HSE06-D3(BJ)//r²SCAN+rVV10 gives HfCl4 adsorbed on a full inhibitor layer of (dimethylamino)trimethylsilane (bound by SiMe3(NMe2) → SiC3H9* + C2H6N*; 0.7 per nm²) on dried a-SiO2 with strained, exposed Si sites and 1.4 free OH/nm² (1.45 nm² cell) (remark: not checked against measurements; one patch of a glass that a learned potential made; the slab has a lower form) a molecular E_ads, negative for exothermic adsorption of -1.07 eV.
rev-vdW-DF2//r²SCAN+rVV10 gives tris(dimethylamino)silane adsorbed on a full inhibitor layer of butanethiol (bound by BuSH → C4H9S* + ½ H2; 5.7 per nm²), less one molecule per cell, on bare ruthenium(0001) (1.57 nm² cell) (remark: not checked against measurements) a molecular E_ads, negative for exothermic adsorption of -0.53 eV.
optB88-vdW//r²SCAN+rVV10 predicts that RuO4 adsorbed on a full inhibitor layer of octylphosphonic acid (bound by OctPO3H2 → PC8H18O3* + ½ H2; 5.0 per nm²) on pristine TiN(100) (1.78 nm² cell) (remark: not checked against measurements; its electronic state is in doubt) has a molecular E_ads, negative for exothermic adsorption of -4.28 eV.
r²SCAN+rVV10 predicts that H2 adsorbed on a full inhibitor layer of diethyl sulfide (bound by Et2S → C2H5S* + C2H5*; 2.7 per nm²) on bare tungsten(110) (1.48 nm² cell) (remark: this method missed its lab check on layers' densities and losses; the reference surface relaxed to a lower form) has a molecular E_ads, negative for exothermic adsorption of -0.03 eV.